Calculated properties

## zero-bias MIM junction of FE Hf0.5Zr0.5O2(111) (Pca2_1) with Ru(0001) on both sides, 6 cation planes thick, ordered alloy, hcp Ru strained to fit the film, abrupt single-domain model, polarization counted from cubic fluorite, polarized from bottom to top, with one O vacancy just under cation plane 3 from the bottom (by its place in the cubic fluorite), on a site that is threefold in the bulk, one per 45 Å², neutral cell
PBEsol on r2SCAN+rVV10 geometries results
remark: not checked against measurements; includes a change in the film far from the defect
vacancy creation energy referred to O2 at 0 K, with no correction: 5.98 eV

## a shorted capacitor of polar (Pca21) Hf0.5Zr0.5O2 (001) between Si-ended MoSi2(001) electrodes, 8 cation planes thick, ordered alloy, tetragonal MoSi2 strained to fit the film, abrupt single-domain model, polarization counted from cubic fluorite, polarized from bottom to top, with one O vacancy in the outermost layer at the bottom interface, one per 53 Å², neutral cell
PBEsol on r2SCAN+rVV10 geometries results
remark: not checked against measurements
vacancy creation energy referred to O2 at 0 K, with no correction: 3.94 eV

## (001)-oriented polar orthorhombic Hf0.5Zr0.5O2 (space group Pca2_1) between short-circuited tantalum-terminated TaN(111) electrodes, 8 cation planes thick, ordered alloy, rock-salt TaN strained to fit the film, abrupt single-domain model, polarization counted from cubic fluorite, polarized from bottom to top, with one O vacancy in the outermost layer at the top interface, one per 79 Å², neutral cell
r2SCAN+rVV10 results
remark: not checked against measurements; an electrode reconstructed
vacancy creation energy referred to O2 at 0 K, with no correction: 4.63 eV
Bader electron transfer from the defect to the bottom electrode atoms: 0.00
electrons transferred from defect to top-electrode atoms (Bader): 0.89

## wurtzite-type Al0.67Sc0.33N(0001) capacitor with Si-terminated NiSi2(111) electrodes at zero bias, 8 cation planes thick, ordered alloy with zigzag chains of the rarer cation, fluorite-type NiSi2 strained to fit the film, abrupt single-domain model, polarized from bottom to top, with one N vacancy in the outermost layer at the bottom interface, one per 83 Å², neutral cell
LDA on r2SCAN+rVV10 geometries results
remark: not checked against measurements
vacancy creation energy referred to N2 at 0 K, with no correction: 2.86 eV

## zero-bias MIM junction of FE Hf0.5Zr0.5O2(001) (Pca2_1) with Mo(110) on both sides, 8 cation planes thick, ordered alloy, bcc Mo strained to fit the film, abrupt single-domain model, polarization counted from cubic fluorite, polarized from bottom to top, with one O vacancy between cation planes 4 and 5 from the bottom, on a site that is threefold in the bulk, one per 79 Å², neutral cell
r2SCAN+rVV10 results
remark: not checked against measurements
vacancy creation energy referred to O2 at 0 K, with no correction: 6.80 eV
Bader electron transfer from the defect to the bottom electrode atoms: 0.02
electrons transferred from defect to top-electrode atoms (Bader): 0.03